DFT results

- SrPdAgIn (No. 160): r2SCAN mean Bader basin volume V_Bader of Sr 21.2 Å^3, mean Bader basin volume V_Bader of Pd 27.0 Å^3, mean Bader basin volume V_Bader of Ag 26.7 Å^3, mean Bader basin volume V_Bader of In 25.9 Å^3
- Y2NiIr3 (No. 166): r2SCAN mean Bader basin volume V_Bader of Y 13.9 Å^3, mean Bader basin volume V_Bader of Ni 13.0 Å^3, mean Bader basin volume V_Bader of Ir 20.6 Å^3
- Ru6CuP4 (No. 187): r2SCAN mean Bader basin volume V_Bader of Ru 13.9 Å^3, mean Bader basin volume V_Bader of Cu 12.2 Å^3, mean Bader basin volume V_Bader of P 12.7 Å^3
- C20H22CuO4 (P-1): r²SCAN+rVV10 mean Bader basin volume V_Bader of Cu 11.8 Å^3, mean Bader basin volume V_Bader of H 6.8 Å^3, mean Bader basin volume V_Bader of C 9.6 Å^3, mean Bader basin volume V_Bader of O 14.9 Å^3
- Hf3CoGa3Ge2 (No. 189): r2SCAN mean Bader basin volume V_Bader of Hf 14.9 Å^3, mean Bader basin volume V_Bader of Co 14.2 Å^3, mean Bader basin volume V_Bader of Ga 15.3 Å^3, mean Bader basin volume V_Bader of Ge 21.8 Å^3
- Ru2ZrAl (No. 123): r2SCAN mean Bader basin volume V_Bader of Ru 21.2 Å^3, mean Bader basin volume V_Bader of Zr 12.3 Å^3, mean Bader basin volume V_Bader of Al 6.6 Å^3
- Tl2Cd3PuF12 (R-3m): r²SCAN+U mean Bader basin volume V_Bader of Tl 35.4 Å^3, mean Bader basin volume V_Bader of Cd 14.8 Å^3, mean Bader basin volume V_Bader of Pu 16.7 Å^3, mean Bader basin volume V_Bader of F 16.7 Å^3
- V2Fe5SiB2 (No. 127): r2SCAN mean Bader basin volume V_Bader of V 9.1 Å^3, mean Bader basin volume V_Bader of Fe 10.7 Å^3, mean Bader basin volume V_Bader of Si 10.5 Å^3, mean Bader basin volume V_Bader of B 7.4 Å^3
- MnSnO3 (R-3c): r²SCAN+U mean Bader basin volume V_Bader of Mn 11.1 Å^3, mean Bader basin volume V_Bader of Sn 9.6 Å^3, mean Bader basin volume V_Bader of O 12.8 Å^3
- Ca2Ir2Al (No. 71): r2SCAN mean Bader basin volume V_Bader of Ca 13.5 Å^3, mean Bader basin volume V_Bader of Ir 32.5 Å^3, mean Bader basin volume V_Bader of Al 10.1 Å^3
- K4Ac3BiO8 (No. 166): r2SCAN mean Bader basin volume V_Bader of K 20.3 Å^3, mean Bader basin volume V_Bader of Bi 20.3 Å^3, mean Bader basin volume V_Bader of Ac 22.5 Å^3, mean Bader basin volume V_Bader of O 17.7 Å^3
- TiCrAs (No. 189): r2SCAN mean Bader basin volume V_Bader of Ti 11.1 Å^3, mean Bader basin volume V_Bader of Cr 12.6 Å^3, mean Bader basin volume V_Bader of As 21.1 Å^3
- Ba3BN3 (No. 123): r2SCAN mean Bader basin volume V_Bader of Ba 26.6 Å^3, mean Bader basin volume V_Bader of B 4.1 Å^3, mean Bader basin volume V_Bader of N 21.3 Å^3
- La2Au4ZnSn (No. 164): r2SCAN mean Bader basin volume V_Bader of La 21.5 Å^3, mean Bader basin volume V_Bader of Au 25.2 Å^3, mean Bader basin volume V_Bader of Zn 17.1 Å^3, mean Bader basin volume V_Bader of Sn 24.9 Å^3
- Sc2Fe3Si5 (No. 128): r2SCAN mean Bader basin volume V_Bader of Sc 10.4 Å^3, mean Bader basin volume V_Bader of Fe 12.7 Å^3, mean Bader basin volume V_Bader of Si 14.9 Å^3
- Sc6IrPt5 (No. 65): r2SCAN mean Bader basin volume V_Bader of Sc 10.0 Å^3, mean Bader basin volume V_Bader of Ir 25.2 Å^3, mean Bader basin volume V_Bader of Pt 25.1 Å^3
- HfRu3Al2 (No. 123): r2SCAN mean Bader basin volume V_Bader of Hf 12.0 Å^3, mean Bader basin volume V_Bader of Ru 21.2 Å^3, mean Bader basin volume V_Bader of Al 5.8 Å^3
- Cs2BaTa6O3Br15 (P-31c): r²SCAN+rVV10 mean Bader basin volume V_Bader of Cs 38.1 Å^3, mean Bader basin volume V_Bader of Ba 27.1 Å^3, mean Bader basin volume V_Bader of Ta 13.9 Å^3, mean Bader basin volume V_Bader of O 14.0 Å^3, mean Bader basin volume V_Bader of Br 33.6 Å^3
- Pb2SiO4 (P-1): r2SCAN mean Bader basin volume V_Bader of Pb 24.0 Å^3, mean Bader basin volume V_Bader of Si 2.8 Å^3, mean Bader basin volume V_Bader of O 15.5 Å^3
- La4Cd2TlIn (No. 166): r2SCAN mean Bader basin volume V_Bader of La 26.8 Å^3, mean Bader basin volume V_Bader of Cd 32.4 Å^3, mean Bader basin volume V_Bader of Tl 38.0 Å^3, mean Bader basin volume V_Bader of In 37.4 Å^3
- ScRhO3 (Pnma): r2SCAN mean Bader basin volume V_Bader of Sc 8.4 Å^3, mean Bader basin volume V_Bader of Rh 11.4 Å^3, mean Bader basin volume V_Bader of O 10.7 Å^3
- La2I5Cl (No. 6): r²SCAN+rVV10 mean Bader basin volume V_Bader of La 22.1 Å^3, mean Bader basin volume V_Bader of I 43.4 Å^3, mean Bader basin volume V_Bader of Cl 28.9 Å^3
- SbI2F6 (No. 2): r²SCAN+rVV10 mean Bader basin volume V_Bader of Sb 8.2 Å^3, mean Bader basin volume V_Bader of I 35.4 Å^3, mean Bader basin volume V_Bader of F 15.8 Å^3
- Cu2SiS3 (Fdd2): r2SCAN mean Bader basin volume V_Bader of Cu 13.4 Å^3, mean Bader basin volume V_Bader of Si 6.5 Å^3, mean Bader basin volume V_Bader of S 23.8 Å^3